{"formula": "baddeleyite-type hafnia", "case": "interstitial Fe (Fe_{i}), charge +2, spin 2, about Ci symmetry, nucleus: Hf with 7 O at 2.04 to 2.22 Å, 2.99 Å from the atom with the most spin, mean of 2 alike", "xc": "r2SCAN on HSE06 geometries", "remark": "hardly checked against measurements for such a metal; the isotropic part lacks core polarization", "isotropic ¹⁷⁷Hf hyperfine coupling a [MHz]": 1.00, "axial ¹⁷⁷Hf hyperfine coupling b (A∥ = a + 2b) [MHz]": 0.08}